DFT results

crystal, space group, case, method, result, experiment
Al3Ni2, #65, -, HSE06 hybrid DFT, formation energy -0.58 eV per atom, Al3Ni2 (P-3m1): formation enthalpy = -0.585 eV/atom (298 K)
CuGdGe2Mn, #119, -, r2SCAN meta-GGA, transverse sound velocity vt of the polycrystalline aggregate 2.686 km s⁻¹; Debye temperature ΘD from the average sound velocity 341.3 K, -
AgNTi2Zr, #123, +1% strain applied along the [110] axis, r2SCAN meta-GGA, average transverse strain -0.259 %, -
Rb2Cs2ThO4, C2/m, -, r²SCAN+D4, volume 24.1 Å³/atom, -
Ba2InO3Br, P4/nmm, -, PET-OMat-S (machine-learned potential), volume 21.1 Å³/atom, -
silicon ditelluride, #72, "biaxial ε∥ = -0.75%, (001) plane", r²SCAN+D3(BJ), maximum distance from Si to its first-shell neighbors 2.522 Å; out-of-plane strain normal to (001) 0.050 %, -
Br6HfV, #162, -, optPBE-vdW, volume 31.2 Å³/atom, -
MgZn2S3, I-4m2, +2.25% shear strain between [001] and [110], r2SCAN meta-GGA, average nearest-neighbor distance 2.353 Å; d_min(S–first shell) 2.338 Å; maximum distance from S to its first-shell neighbors 2.432 Å, -
Hg5MgSe4Te2, #156, "biaxial ε∥ = -1%, (0001) plane", PET-MAD-S 1.6 (machine-learned potential), "strain energy 1.502 meV/atom; average in-plane normal stress (+ tensile, − compressive) -0.772 GPa", -
MgRhPdZn, F-43m, -, HSE06 hybrid DFT, density of states within about 0.2 eV of the Fermi energy 0.199 states/eV per atom; average electron speed at the Fermi level 9.166 10⁵ m/s; modulus of rigidity (Hill average) 69.33 GPa; Young's modulus (Voigt–Reuss–Hill average) 178.4 GPa; C11 210.4 GPa; C12 103.6 GPa, -
InSSc2, #166, -, r2SCAN meta-GGA, in-plane ρ0 × λ (⊥ c) 15.53 10⁻¹⁶ Ω m²; (ρλ)_c 22.42 10⁻¹⁶ Ω m², -
Al4AsB2Sb5, #156, -, PET-OMat-S (machine-learned potential), volume 25.1 Å³/atom, -
rocksalt strontium selenide, #225, "biaxial ε∥ = -1.2%, (001) plane", PBEsol on HSE06 bands+SOC, "spherically averaged electron mobility μn (300 K) 53.31 cm2/V·s; average electron mobility μe parallel to the strain plane at 300 K 52.61 cm2/V·s; 300 K electron mobility, perpendicular to the plane of strain 54.71 cm2/V·s", -
BaCdEu4, #123, -, DFT (PBEsol), bulk modulus B 18 GPa, -
Cl6KNaZr, #82, -, r2SCAN meta-GGA, highest phonon frequency at q = 0 for the cell used in the calculation 327.4 1/cm, -
ordered GaP0.8Sb0.2, #44, "+1% biaxial strain in (100), no Poisson relaxation", mBEEF, "average in-plane normal stress (+ tensile, − compressive) 1.541 GPa", -